First-principles data

Formula  Symmetry  Case  Functional  Remark  Result
a free-standing (001) film of 6 cation layers cut from polar orthorhombic (Pca21) Hf0.5Zr0.5O2  -  polar axis c, Hf and Zr in alternate planes, 1×2 cell, with 2 × (OH⁻ added on the positive face and H⁺ added on the negative face), doped with 1 Ce for Hf per 53 Å² cell, dopants in the outermost cation layer at the polarization's negative face  r2SCAN+rVV10  not checked against measurements; sensitive to the arrangement of H  change on doping in the vacuum-level step (polarization's positive face minus polarization's negative face) -0.53 eV
m-HfO₂  -  W-Zr pair (W_Hf–Zr_Hf), charge +1, spin 1/2, about C1 symmetry, nucleus: O with 1 W at 1.95 Å and 2 Hf at 2.12 to 2.21 Å, 1.95 Å from the atom with the most spin  HSE  -  principal ¹⁷O hyperfine value (smallest in size) 5.37 MHz; principal ¹⁷O hyperfine value (middle in size) 6.86 MHz; principal ¹⁷O hyperfine value (largest in size) -11.3 MHz; core-polarization part of the isotropic ¹⁷O hyperfine coupling 2.38 MHz
monoclinic (P21/c) ZrO2 with uncompensated vacancies on 1.56% of the O sites  -  clamped to the polar phase's (001) plane at -2% biaxial strain, in its own lowest orientation, Zr32O63 cell  HSE06 on r2SCAN+rVV10 geometries  not checked against measurements  calculated band gap (counting any defect levels) 2.20 eV
conversion of [HfF₄(H₂O)₄] to [HfF₅(H₂O)₂]⁻ in water by uptake of one F⁻ ion and loss of 2 H₂O  -  -  r2SCAN-D4/SMD//B3LYP-D4 with no outer waters  the same calculation in ωB97M-V/SMD missed its lab check; the method's mean absolute error on like measurements is 10.1 log units  log10 of the binding constant at 25 °C 20.6
bare Mo(110)  -  reacted WCl6 (split into Cl2W (on Mo) and 4 × Cl (on Mo)), coverage 0.89 per nm²  r2SCAN on r2SCAN+rVV10 geometries  other products may be lower  work function with the adsorbate 4.71 eV
reduced-density amorphous InGaZnO₄ (ρ = 5.24 g cm⁻³)  -  H atom (neighbours Zn at 1.54 Å (which has 3 O); nearest O at 2.44 and 2.61 Å) at an O vacancy with one H 2.5 Å away (charge -1; as H on metal; the missing O was bonded to 2 In and 2 Zn; the metals nearest to the vacant site are In at 1.7 Å, Zn at 1.8 Å, In at 2.1 Å, Zn at 2.3 Å and Ga at 3.4 Å)  LAK on r2SCAN geometries  such values missed their lab check, which had only other elements; a learned potential made the glass; it may ionize in a larger cell; metals trap two of the electrons, and in HSE06 such forms are almost never as stable as charge +1  quadrupole coupling C_Q of ²H 0.075 MHz; field-gradient asymmetry η 0.04
Ni on Si's site near the interface of pseudomorphic Si0.75Ge0.25 on Si(001)  -  1.9 Å into Si from interface 1, 4-fold Si-coordinated site  HSE  one site in one model  transition level above valence band of Si0.75Ge0.25 (0/-1) 0.39 eV; transition level below conduction band of Si0.75Ge0.25 (0/-1) 0.52 eV; transition level above valence band of Si (0/-1) 0.65 eV; transition level below conduction band of Si (0/-1) 0.48 eV; transition level above valence band of Si0.75Ge0.25 (-1/-2) 0.76 eV; transition level below conduction band of Si0.75Ge0.25 (-1/-2) 0.15 eV
cubic BN  -  B interstitial (Bᵢ), spin state with total moment 1 μB for defect charge 0 and 0 μB for defect charge -1  DD-r2SCAN  such values missed their lab check  vertical emission energy if radiative (electron capture at charge 0) 1.24 eV; vertical photoionization energy (electron release from charge -1) 2.31 eV; vertical emission energy if radiative (hole capture at charge -1) 4.37 eV; vertical photoionization energy (hole release from charge 0) 5.44 eV
SiF₃N(CH₃)₂* → SiF₂N(CH₃)₂* + F* on Si-terminated ZrSi₂(021) (c < a < b)  -  -  harmonic transition-state theory on RPBE//rev-vdW-DF2  -  log10 of the backward rate constant in s⁻¹ (300 °C, per site at unit coverages) 3.1; log10 of the reaction probability per collision from the gas (300 °C) -12.6
H-terminated Si(001)-(2×1)  -  reaction GeH3SiH3(g) + H* → GeH3* + SiH4(g) (exchange with a surface group; the molecule's Ge atom gives one of its own H atoms to the leaving group, and takes the surface's) at a surface Si atom, calculated in a cell of 2.36 square nanometers  transition-state theory on HSE06-D3(BJ)//r2SCAN+rVV10 with a ωB97M-V cluster correction  not checked against measurements  log10 of the rate of crossing the barrier in s⁻¹ (from the gas at 1 Torr, per free site, 400 °C) -7.0; log10 of the rate of crossing the barrier in s⁻¹ (from the gas at 1 Torr, per free site, 600 °C) -4.8; log10 of the rate of crossing the barrier in s⁻¹ (from the gas at 1 Torr, per free site, 800 °C) -3.3; log10 of the rate of crossing the barrier in s⁻¹ (from the gas at 1 Torr, per free site, 1000 °C) -2.3; log10 of the rate constant of crossing the barrier in s⁻¹ (from the adsorbed state, 400 °C) 0.6; log10 of the rate constant of crossing the barrier in s⁻¹ (from the adsorbed state, 600 °C) 3.5
Ir(111) (clean surface)  -  ordered monolayer of the carboxylic acid C12H24O3 (R-COOH → RCOO* + ½ H2, R = 11-hydroxyundecyl)  optB88-vdW on rev-vdW-DF2 geometries  not checked against measurements; a thicker slab probably binds a little more strongly; a small difference, which magnifies errors  reaction energy per added molecule (on going from 3.93 to 4.49 per nm², negative if favourable) -2.3 eV; reaction energy per added molecule (on going from 4.49 to 5.24 per nm², negative if favourable) -1.7 eV
amorphous In-Ga-Zn oxide (In:Ga:Zn = 3:2:1)  -  O atom (neighbours Ga at 1.92 Å (which has 3 O), In at 2.13 Å (6 O), In at 2.16 Å (5 O); 3.0 Å from the defect) at an O vacancy (charge 0; the missing O was bonded to 3 In and 1 Ga; nearest metals Ga at 1.4 Å, In at 1.8 Å, In at 2.3 Å, In at 2.9 Å and Ga at 3.7 Å), 1 eV broadening, energy scale calibrated to ZnO's measured peak  LAK with a full core hole on r2SCAN geometries  not checked against measurements; a learned potential made the glass; the structure isn't a minimum in HSE06  peak cross-section of the O K-edge absorption (1st of 3 peaks) 0.98 Mb; peak cross-section of the O K-edge absorption (2nd of 3 peaks) 0.71 Mb; peak cross-section of the O K-edge absorption (3rd of 3 peaks) 0.70 Mb
α-cristobalite SiO₂(101) surface with 2.4 OSi(CH3)3 and 2.4 OH groups per nm²  -  O atom (in a molecule with no bond to the surface; bonded to C; accepting 2 H bonds from O) of intact adsorbed 2,2,6,6-tetramethyl-3,5-heptanedione (enol), at a coverage of 0.61/nm²  r2SCAN+rVV10  one of several forms of this termination  bond length O-C 1.26 Å; shortest hydrogen-bond length from H to its acceptor (accepted from O) 1.53 Å; height above the adsorbate-free surface's top heavy atom -1.0 Å
a-InGaO (In:Ga = 1:2)  -  O atom (bonded to 1 In and 2 Ga; 2.69 Å from the defect) at interstitial H (charge -1; as H on metal; nearest metals In at 1.8 Å, Ga at 1.9 Å, Ga at 2.6 Å, In at 2.7 Å and Ga at 3.2 Å)  HSE06 on r2SCAN geometries  such values missed their lab check; a learned potential made the glass; usually not the lowest form at this charge  quadrupole coupling C_Q of ¹⁷O 5.53 MHz
co-substituted orthorhombic ZrO₂ (space group Pbcn, No. 60) with 6.25% La occupancy of the cation sites and 3.12% Cl occupancy of the anion sites  -  stress-free, Zr₃₀La₂O₆₂Cl₂ SQS supercell, one configuration  r2SCAN+rVV10  -  volume per cation site 36.77 Å³
the reaction Hf(Cp)* + H* → Hf* + CpH* on Hf/N-terminated HfN(100)  -  -  rev-vdW-DF2  this method missed its lab check; a lower minimum lies just before the saddle; only an estimate, as no saddle converged  activation barrier from the separately adsorbed reactants 2.22 eV
GaN  -  As-F pair (As_N–F_N), charge +1, spin 1/2, about C1 symmetry, nucleus: Ga with 4 N at 1.94 to 1.96 Å, 3.15 Å from the atom with the most spin  HSE  this charge is never the stable one; the isotropic part lacks core polarization  isotropic ⁶⁹Ga hyperfine coupling a 45.0 MHz; axial ⁶⁹Ga hyperfine coupling b (A∥ = a + 2b) 3.11 MHz
gas-phase proton-transfer reaction Pt(CH₃O)(CH₃)(CO)₂ + CH₃OH → Pt(CH₃O)₂(CO)₂ + CH₄  -  -  transition-state theory with Eckart tunneling on ωB97M-V//ωB97X-D3(BJ)  this method missed its lab check on rates  log10 of the rate constant in cm³ molecule⁻¹ s⁻¹ (100 °C, high-pressure limit) -41.3; log10 of the rate constant in cm³ molecule⁻¹ s⁻¹ (200 °C, high-pressure limit) -35.8; log10 of the rate constant in cm³ molecule⁻¹ s⁻¹ (300 °C, high-pressure limit) -32.1; log10 of the rate constant in cm³ molecule⁻¹ s⁻¹ (400 °C, high-pressure limit) -29.5
Ru  P6₃/mmc  Mn_Ru + H_i defect complex, separated by 3.55 Å, 2 host atoms adjacent to both, 6 Ru around H, 96-site supercell  r²SCAN  not checked against measurements; the functionals find different magnetic states; this functional magnetizes the host in some of these cells, perhaps spuriously  binding energy (positive if they attract) 0.008 eV
MoN  Pnma  Ar migration by the interstitial mechanism, at rest Ar takes a site of N and pushes that atom out  RPBE on rescaled r2SCAN geometries  not checked against measurements; the small cell strains the interstitial, raising its energy; the barrier along one axis is at rougher settings; one hop wasn't confirmed by a DFT saddle, so a barrier may be higher  migration barrier for diffusion along [010] (without zero-point energy) 1.96 eV; migration barrier for diffusion along [010] (with zero-point energy from r2SCAN) 1.96 eV
amorphous multicomponent oxide with In, Ga and Zn cations in a mole ratio of 2:3:1  -  O atom (neighbours Ga at 1.88 Å (which has 5 O), Zn at 1.97 Å (4 O), Zn at 2.01 Å (4 O), Ga at 2.06 Å (5 O)), quenched, defect-free, sample ID 5  LAK ΔSCF on r2SCAN geometries  not checked against measurements; a learned potential made the glass  core-level O 1s binding-energy shift (relative to its element's mean in the defect-free film) 0.24 eV
solid Cr(C6H5F)(CO)3 (C6H5F has SMILES Fc1ccccc1)  -  4 formula units per primitive cell of the P21/c molecular crystal  r2SCAN-D4//rev-vdW-DF2  the same calculation in rev-vdW-DF2 missed its lab check on differences between like compounds  static sublimation energy (no vibrations) 99.6 kJ/mol; sublimation enthalpy at 298 K 93.5 kJ/mol; D4 dispersion part of the static sublimation energy 47.8 kJ/mol
unsupported (111) nanosheet comprising 5 cationic layers of c-ZrO₂ (Fm-3m)  -  after adsorption of 2 H₂O per 45 Å² on each of the two surfaces  r2SCAN+rVV10  not checked against measurements; the film left that phase as it relaxed, and what it became depends on the search; sensitive to the arrangement of H  magnitude of the difference between its faces' vacuum levels 0.00 eV
wurtzite ZnO(0001) sandwiched between short-circuited W-terminated WN(0001) electrodes  -  8 cation planes thick, NiAs-type WN strained to fit the film, single domain, planes counted from the interface that the polarization points away from  r2SCAN+rVV10  not checked against measurements; an interface reacted  out-of-plane polar cation-anion offset in cation plane 7 0.53 Å; out-of-plane polar cation-anion offset in cation plane 8 0.44 Å
rutile SnO₂  P4₂/mnm  N incorporated on the O sublattice (N_O), spin state with total moment 2 μB for defect charge +3 and 1 μB for defect charge +2  HISS  it has rearranged away from the named sites; one charge is never the lowest (negative U); such barriers missed their lab check, and real ones can be far lower  classical capture barrier from the configuration-coordinate curves (electron capture at charge +3) 0.13 eV; Marcus capture barrier (electron capture at charge +3) 0.14 eV; classical capture barrier from the configuration-coordinate curves (hole capture at charge +2) 0.02 eV; Marcus capture barrier (hole capture at charge +2) 0.02 eV
HfC  Fm-3m  Ir incorporated on the C sublattice (Ir_C), chemical potentials bounded by the elemental phases or spontaneous vacancy formation, competing compounds not considered  PBEsol on r2SCAN geometries  not checked against measurements  solution energy (Hf-rich, Ir from bulk Ir) 4.48 eV; solution energy (C-rich, Ir from bulk Ir) 5.70 eV
the reaction C2H6* → C2H5* + H* on Mo/Si-terminated tetragonal MoSi2(110)  -  -  rev-vdW-DF2  not checked against measurements  reaction energy (each species adsorbed separately) 0.44 eV
a shorted capacitor of wurtzite Al0.67Sc0.33N (0001) between Ti-ended TiN(111) electrodes  -  8 cation planes thick, ordered alloy with zigzag chains of the rarer cation, rock-salt TiN strained to fit the film, single domain, with In in place of all the outermost cations at its top interface, polarized toward the top interface  r2SCAN+rVV10  the same calculation in HSE06 missed its lab check; the electrode is strained by up to 5.6%; an interface reacted  electron barrier (interface that the polarization points away from) 0.49 eV; electron barrier (interface that the polarization points toward) 1.16 eV; hole barrier (interface that the polarization points away from) 2.73 eV; hole barrier (interface that the polarization points toward) 2.06 eV
2nd TS for Si-O cleavage with OH⁻(aq) as the etching species and the Si(OH)F₂-OSiH₃ cluster standing in for SiO₂  -  2 further explicit waters, etchant at 1 mol/L, associative path; at this point: Si-O breaks  B3LYP-D4/C-PCM  -  Si-O distance (bond to the leaving group) 2.534 Å; magnitude of the imaginary frequency 126 cm-1
a-InZnO (In:Zn = 1:1)  -  O atom (bonded to 1 In and 3 Zn; to 1 In and 2 Zn without the defect; 3.88 Å from the defect) at interstitial H (charge -1; as a hydroxyl; nearest metals Zn at 2.3 Å, In at 2.5 Å, Zn at 2.5 Å, Zn at 2.7 Å and In at 3.0 Å)  HSE06 on r2SCAN geometries  such values missed their lab check; a learned potential made the glass; it may ionize in a larger cell; metals trap two of the electrons, and in HSE06 such forms are almost never as stable as charge +1; includes a lasting rearrangement of the glass  quadrupole coupling C_Q of ¹⁷O -3.90 MHz
surface reaction O₂(ad) → 2 O(ad) on Rh(211) with coadsorbed cyclopentadienyl at 1.7 nm⁻²  -  1.78 nm² of surface per periodic cell  RPBE//rev-vdW-DF2  not checked against measurements; it may split as it lands; the search may have missed a lower arrangement of the layer  reaction energy (each species adsorbed separately) -2.39 eV
AlN  -  C-vacancy pair (C_N–Va_Al), total spin moment of 1 μB in the +1 charge state and 0 μB in the 0 charge state, with a metastable structure in the +1 charge state  HSE  it has rearranged away from the named sites; one charge is never the lowest (negative U); the same atoms are lower as another defect  transition level above valence band (+1/0) 2.01 eV; transition level below conduction band (+1/0) 3.58 eV